HSE06 on r²SCAN geometries predicts that an O vacancy (charge +1; the missing O was bonded to 3 Ga; nearest metals Ga at 1.6 Å, Ga at 2.3 Å, Ga at 2.5 Å, Ga at 2.9 Å and Ga at 3.3 Å) in amorphous gallium zinc oxide with an atomic Ga:Zn ratio of 5:1 (remark: not checked against measurements; a learned potential made the glass; it may ionize in a larger cell; this form is never the stable one in HSE06) has an rms width of the whole ESR spectrum from In, Ga and H hyperfine coupling of 122.3 mT, a standard deviation of the full EPR spectrum due to In, Ga and H hyperfine splittings excluding the largest-contributing nucleus of 7.4 mT and a PR_spin (fraction of cell, ≈170 atoms) of 0.022.
optB88-vdW//rev-vdW-DF2 gives CH3CCH3 adsorbed on TiN(100) exposing both N and Ti atoms (remark: the same calculation in rev-vdW-DF2 missed its lab check) a formation energy ΔEf with respect to gaseous CH4 and H2 of 2.94 eV.
LC-ωPBE-D3(BJ)/SMD//B3LYP-D4 predicts that Si–Si scission by aqueous N(CH3)4⁺/OH⁻ in Si(SiH3)F2-SiH3 (Si cluster model) (3 further explicit waters, etchant at 1 mol/L, its parts already together, associative path) (remark: this method missed its lab check; the change with temperature is unreliable) has a log10 of the reaction rate per bond in 1/s from the Eyring equation at 80 °C with the preassociated etchant complex at 1 M of 4.6.
r²SCAN + SOC predicts that D019 Al3Y (P63/mmc, #194) (remark: not checked against measurements) has a spin-summed Fermi surface area of 17.0 Å⁻², a Fermi velocity averaged over the Fermi surface of 7.13 ×10⁵ m/s and a g(EF), electronic density of states per atom at the Fermi level of 0.317 states/(eV atom).